{"compound": "MnCoNi4", "space_group": "Pmmm", "method": "MACE-MPA-0 (machine-learned potential)", "volume [Å³ per atom]": 11.3}
{"compound": "BiSr2I", "space_group": "R-3m", "system": "ordered, space group P2/m, 50% unlike pairs", "method": "DFT-PBEsol", "volume [Å³ per atom]": 39.4}
{"compound": "Zn6AuNiRh4", "space_group": "I4/mmm", "method": "SG4", "volume [Å³ per atom]": 13.3}
{"compound": "ordered Ga0.5In0.5P0.75As0.25", "space_group": "Cmm2", "system": "ordered, space group Cmm2", "method": "DFT-r2SCAN", "volume [Å³ per atom]": 23.5}
{"compound": "CoTi3Hf3SeS", "space_group": "P-6", "method": "SG4", "volume [Å³ per atom]": 15.9}
{"compound": "Ga2CoSSe3", "space_group": "P1", "method": "DFT-r2SCAN", "remark": "not the ground state", "volume [Å³ per atom]": 23.0}
{"compound": "Pd6NiZn", "space_group": "P4/mmm", "method": "optPBE-vdW", "volume [Å³ per atom]": 14.8}
{"compound": "MoCaS4", "space_group": "I41/a", "method": "DFT-PBEsol", "volume [Å³ per atom]": 23.1}